Task: estimate the r2SCAN result for Au5Sc (C2/m, no. 12).
Answer: electrons per atom (filled shells, Sc 3d) 1.8, band centre from the Fermi level (filled shells, Sc 3d) -3.10 eV, electrons per atom (filled shells, Au 5d) 9.7 and band centre from the Fermi level (filled shells, Au 5d) -4.66 eV